Calculated properties

## amorphous indium-lanthanum oxide with a cation ratio of In:La = 5:1
DD-PBE0 results
remark: a learned potential made the glass; not checked against measurements
ion-clamped dielectric constant: 4.08